First-principles data

VCo2Pt2 (Cmcm) | r²SCAN + spin-orbit coupling | magnetocrystalline energy: 1.1 meV per magnetic atom